Simulation summary

With r2SCAN, we obtain for an O atom (bonded to 1 Ga and 2 Zn; 3.49 Å from the defect) at an O vacancy (charge 0; the missing O was bonded to 1 Ga and 2 Zn; nearest metals Ga at 1.4 Å, Zn at 1.8 Å, Ga at 2.9 Å, Zn at 3.1 Å and Ga at 3.8 Å) in low-density amorphous InGaZnO4 (5.53 g/cm³) (remark: such values missed their lab check; a learned potential made the glass) a ¹⁷O quadrupolar coupling constant C_Q of -5.45 MHz and a quadrupole asymmetry parameter η of 0.87.